crystal & symmetry & system & lab value & functional & theoretical band gap [eV] \\
\hline
Ta$_2$O$_5$(010) & Cmmm, No. 65 & 13.0 Å film & bulk Ta2O5 (phase not stated): band gap = 3.9 eV & DFT-PBE & 1.0 \\
chalcopyrite CdGeAs$_2$(110) & - & 4.3 Å film & bulk CdGeAs2 (I-42d): band gap = 0.53 eV & hybrid DFT (HSE06) & 1.6 \\